Computed values

Compound, Space group, Theory, Remark, Net magnetic moment [μB/atom]
Mn4Co2GaGe, No. 5, r2SCAN, the magnetic order is undecided, 2.11
HgInAlTe4, No. 82, HSE06, -, 0.00
TlAlTi2O6, No. 8, r2SCAN+rVV10, -, 0.00
Pt2Zn3Al, Cmmm, r2SCAN, -, 0.00
Cs3CuZrS4, No. 4, r2SCAN, -, 0.00
CuAuI4, No. 15, PBE, -, 0.00
Os2O5, No. 15, r2SCAN, -, 0.00
Bi2CoIrSe2, P21, r2SCAN+rVV10, -, 0.00